Simulation summary

DFT-HSE06 run on beta-Si₃N₄, Rh-for-Si substitution (Rh_Si) finished: zero-phonon line for hole capture in charge state -2 = 3.31 eV, structural relaxation energy after a defect of charge -2 captures a hole = 0.75 eV, average phonon energy ⟨ħω⟩ for hole trapping at a defect of charge -2 = 96 meV, lower bound on the Huang–Rhys factor S for hole capture in charge state -2 = 7.8, classical barrier ΔEb for non-radiative hole capture in the -2 charge state = 2.19 eV, peak photon energy emitted if hole capture by the -2 charge state is radiative = 2.56 eV
r²SCAN + Boltzmann transport run on fcc Cu(100) roughened by a two-layer-high mound of about one monolayer of its own atoms, surface unit cell of area 102 Å² (remark: this method missed its lab check) finished: drift-momentum loss fraction 1 − p on electron scattering (specular = 0) = 0.756, thickness-normalized surface resistivity contribution, Δρ·t per surface, thick film = 8.63 μΩ cm nm
scalar-relativistic CCSD(T) run on system of two uncharged La atoms in free space, lowest-lying state found, central collision (b = 0), energy in the centre-of-mass frame (remark: not checked against measurements; less sure, as one determinant describes the pair poorly) finished: minimum approach distance at an energy of 100 eV = 1.350 Å
ωB97M-V//ωB97X-D3(BJ) run on removal of one oxygen atom from an isolated PbO₂ molecule to leave PbO (remark: not checked against measurements) finished: bond dissociation energy (BDE) at 0 K = 1.58 eV
B2GP-PLYP-D3(BJ)//ωB97X-D3(BJ) run on ionizing collision of an electron with a free Ta(SiCl₃)Cl₄ molecule producing Ta(SiCl₃)Cl₃ + Cl⁺ + 2e (remark: not checked against measurements) finished: thermochemical reaction threshold ΔE(0 K) = 16.78 eV
DFT-r2SCAN run on β-Ga2O3 (C2/m), vacancy of O, charge 0, on the O site with 3 Ga at 1.84 to 1.94 Å (remark: such values missed their lab check) finished: initial-state chemical shift of the oxygen 1s binding energy for one atom 2.7 Å from the centre of the defect, referenced to the perfect lattice = 0.12 eV, initial-state O 1s core-level binding-energy shift relative to the perfect crystal, averaged over 2 atoms 2.8 Å from the defect center = 0.27 eV, mean initial-state O 1s binding energy shift from the pristine crystal for 2 atoms at 2.9 Å from the defect centre, 3rd highest in value of 3 inequivalent sets there = -0.26 eV, initial-state chemical shift of the oxygen 1s binding energy with respect to the defect-free host, averaged over 2 atoms 2.9 Å from the defect centre (2nd of 3 environments at that distance in descending order of value) = -0.09 eV, initial-state O 1s core-level binding energy shift relative to pristine bulk, averaged over 2 atoms at 2.9 Å from the defect center (highest value among 3 inequivalent site types at that distance) = 0.22 eV, initial-state O 1s core-level binding energy shift relative to the pristine crystal, averaged over 2 atoms at 3.0 Å from the defect center (lower value of 2 inequivalent site types at that distance) = -0.26 eV
DFT-r2SCAN run on vacant Ga site holding 3 added H near the interface between amorphous Al₂O₃ and the amorphous InGaZnO₄ beneath it, 0.4 Å from interface 1 on the amorphous InGaZnO₄ side (remark: one site in one model; a metastable level in HSE06; includes a wider rearrangement of the stack; the same calculation in HSE06 missed its lab check) finished: thermodynamic transition level ε(+4/+3) relative to the valence band maximum of amorphous InGaZnO₄ = 1.25 eV, thermodynamic transition level ε(+3/+2) relative to the valence band maximum of amorphous InGaZnO₄ = 0.19 eV
rev-vdW-DF2 run on Al_Si in ZrSi₂(021) (Si termination, depth 0.4 Å), axes c < a < b (remark: this method missed its lab check on pure metals) finished: reaction energy ΔE for host + Al(s) → Al-substituted host + Si(s) = 0.40 eV, energy change on moving the impurity to this site from an equivalent site 5.3 Å below the surface = 0.09 eV
r²SCAN+rVV10 run on amorphous phase of La₂Si₂O₇, reaction Si-O + H2O → Si-OH + H-O of one molecule with one Si-O bond, single site picked for low TS energy, d(Si–O) = 1.59 Å, attacked Si coordination 4 O, leaving O coordination 1 Si + 2 La, angles to the bond at that O = 105°, 141° (remark: this method missed its lab check on reaction energies; a learned potential made the glass; other bonds change too; the search is unsure in glasses with a metal; the attacked bond doesn't fully break) finished: reaction energy ΔE referenced to the isolated molecule and the bare glass, negative if favorable = -0.43 eV
B2GP-PLYP-D3(BJ)//ωB97X-D3(BJ) run on gaseous NiCl2(cod), name: dichloro(1,5-cyclooctadiene)nickel (remark: not checked against measurements) finished: vertical ionization energy = 9.07 eV, IE_ad (rearranged cation structure) = 8.71 eV, EA_vert = 2.37 eV, EA_ad = 2.85 eV
r²SCAN+rVV10 run on perovskite SrTiO₃:Ba (4 Ba_Sr per 8 f.u.), one quasi-random cell, (001) film at +3% biaxial strain, space group Ama2, pseudocubic axes a ≤ b (remark: not checked against measurements; for one orientation of the dopants; omits the quantum motion that keeps real SrTiO3 non-polar; includes local shifts around the defects) finished: mean polar off-centring of titanium along the a axis = 0.163 Å, mean Ti polar displacement along the b axis = 0.163 Å, average polar displacement of Ti along c = 0.000 Å
HSE06-D3(BJ)//r²SCAN+rVV10 run on amorphous TiO₂ surface with 4.1 OH groups per nm² after bis(ethylcyclopentadienyl)ruthenium reacts with O-H* to form O-Ru(EtCp)* and release ethylcyclopentadiene, reaction Ru(EtCp)* + H2 → RuH* + EtCpH, 1.46 nm² supercell (remark: not checked against measurements; one patch of a glass that a learned potential made; other bonds change too) finished: reaction energy from the separated reactants to the adsorbed products = -0.35 eV, ΔE, separated reactants → separated products = 2.46 eV, desorption energy of the gaseous by-product = 2.81 eV
rev-vdW-DF2 run on W in place of one Cu atom 1.0 Å below the Al-terminated θ-CuAl2(001) surface finished: vertical offset of W above the highest atoms of the clean substrate = -0.83 Å, off-center displacement of W = 0.15 Å, distance from the tungsten atom to its nearest aluminum neighbor = 2.57 Å, distance from the tungsten atom to its nearest copper neighbor = 2.64 Å, QTAIM charge of W = -2.95 e, maximum atomic displacement d_max in the host = 0.52 Å
ωB97M-V//ωB97X-D3(BJ) run on reaction of MoO₂Br₂ with HCl to form MoO₂BrCl and HBr in the gas phase finished: Eckart transmission coefficient for the highest-energy transition state at 100 °C = 1.2, Eckart transmission coefficient for the highest-energy transition state at 200 °C = 1.1, Eckart transmission coefficient for the highest-energy transition state at 300 °C = 1.1, Eckart transmission coefficient for the highest-energy transition state at 400 °C = 1.1
HSE06 on r²SCAN geometries run on amorphous InGaZnO4 of low density (5.24 g/cm³), In atom (neighbours O at 2.08, 2.14, 2.26 and 2.31 Å; nearest metal Zn at 3.21 Å; 1.8 Å from the defect) with the most spin in its sphere at an O vacancy (charge +1; the missing O was bonded to 1 In, 1 Ga and 1 Zn; nearest metals In at 1.8 Å, Zn at 2.1 Å, Ga at 2.8 Å, In at 3.0 Å and Ga at 3.3 Å) (remark: a learned potential made the glass; this form is never the stable one in HSE06) finished: s-orbital spin population in the atom's PAW sphere = 0.185 electrons, p-projected spin density integrated over the atomic PAW sphere = 0.087 electrons, d spin density integrated over the atom's PAW sphere = 0.005 electrons
DFT-HSE06 run on amorphous In-Ga-Zn oxide (In:Ga:Zn = 1:3:2), O vacancy holding one H (charge 0; as H on metal; the missing O was bonded to 1 In, 1 Ga and 2 Zn; nearest metals Ga at 1.6 Å, Zn at 1.9 Å, In at 2.6 Å, Zn at 2.6 Å and Zn at 3.6 Å) (remark: not checked against measurements; a learned potential made the glass; it may ionize in a larger cell) finished: energy above the average of the two neighbouring charge states (positive values indicate a form that is never stable) = 0.42 eV
r²SCAN ΔSCF run on α-quartz SiO₂ (P3₂21), Y-for-Si substitution (Y_Si), charge -1, atom: Si with 4 O at 1.57 to 1.64 Å, 3.3 Å from the defect (remark: such values missed their lab check; the frozen core may make Si's shifts 10 to 20% too large) finished: binding-energy shift of the Si 2p photoemission peak from its position in the defect-free material = -1.60 eV, initial-state contribution to the Si 2p core-level shift relative to the perfect crystal = -1.51 eV, final-state contribution to the Si 2p core-level shift relative to the perfect crystal = -0.09 eV
transition-state theory with Eckart tunneling on PW6B95-D3(BJ)//ωB97X-D3(BJ) run on ligand redistribution GaF₃(g) + SiH₂Cl₂(g) → GaClF₂(g) + SiH₂ClF(g) (remark: not checked against measurements; overstated, as the saddle lies below the reactants) finished: log₁₀ of the second-order rate constant (cm³ molecule⁻¹ s⁻¹) in the infinite-pressure limit at 100 °C = -10.1, log₁₀ of the second-order rate constant (cm³ molecule⁻¹ s⁻¹) in the infinite-pressure limit at 200 °C = -10.9, log₁₀ of the second-order rate constant (cm³ molecule⁻¹ s⁻¹) in the infinite-pressure limit at 300 °C = -11.4, log₁₀ of the second-order rate constant (cm³ molecule⁻¹ s⁻¹) in the infinite-pressure limit at 400 °C = -11.8
binary-encounter-Bethe (BEB) theory on Hartree-Fock orbitals with an ωB97M-V threshold run on gaseous TiCl3(SMe), name: trichloro(methanethiolato)titanium (remark: not checked against measurements; Hartree-Fock's electronic state may differ from DFT's) finished: total ionisation cross section σ_ion for 70 eV electrons = 17.8 Å², total ionisation cross section σ_ion for 100 eV electrons = 17.2 Å², total ionisation cross section σ_ion for 200 eV electrons = 13.5 Å², total ionisation cross section σ_ion for 500 eV electrons = 7.83 Å², total ionisation cross section σ_ion for 1000 eV electrons = 4.73 Å²
RPBE//r²SCAN+rVV10 run on Co(0001), with a full layer of H in fcc hollows, reaction SiMe3(NMe2) → SiMe3* + NMe2* (with further changes of bonds; SiMe3(NMe2) = (dimethylamino)trimethylsilane), 0.84 nm² cell (remark: not checked against measurements; a product has no bond to the surface, and might desorb; other bonds change too) finished: reaction energy from the separated reactants to the adsorbed products = 2.72 eV
DD-r²SCAN run on baddeleyite-type HfO₂, O vacancy adjacent to the H interstitial (V_O–Hᵢ), most favourable atomic arrangement for each defect charge (remark: not checked against measurements) finished: algebraically smallest eigenvalue of Pij, the elastic dipole tensor, in the -1 charge state with EF at the valence-band edge (positive if the crystal expands) = -4.9 eV, intermediate principal double-force moment of the defect (elastic dipole, positive = expansive), charge -1, Fermi level at the top of the valence band = -1.6 eV, maximum eigenvalue of the elastic dipole tensor Pij for q = -1 and EF = E_VBM (positive = expansive) = 8.4 eV
DFT-r2SCAN run on AuAl intermetallic (P2₁/m), paired Au and Al vacancies, β = 92° (remark: not checked against measurements) finished: complex binding energy (energy released on pairing) for Al vacancy and Au vacancy = 0.19 eV
DFT-r2SCAN run on amorphous InGaZnO_x (In/Ga/Zn molar ratio 2/2/1), Ga atom (bonded to 4 O; 3.03 Å from the defect) at interstitial H (charge +1; as a hydroxyl; nearest metals In at 2.6 Å, Ga at 2.6 Å, In at 2.7 Å, Ga at 2.7 Å and Ga at 3.0 Å) (remark: such values missed their lab check; a learned potential made the glass) finished: ⁷¹Ga C_Q = -9.6 MHz, EFG asymmetry parameter η = 0.18
scalar-relativistic r²SCAN run on an isolated pair of neutral Ti and Sn atoms, lowest electronic state found, spin-unrestricted finished: mean-square total spin ⟨S²⟩ at a distance of 0.6 Å = 2.02, mean-square total spin ⟨S²⟩ at a distance of 0.7 Å = 2.02, mean-square total spin ⟨S²⟩ at a distance of 0.8 Å = 2.02, mean-square total spin ⟨S²⟩ at a distance of 0.9 Å = 2.02, mean-square total spin ⟨S²⟩ at a distance of 1 Å = 2.02, mean-square total spin ⟨S²⟩ at a distance of 1.1 Å = 2.12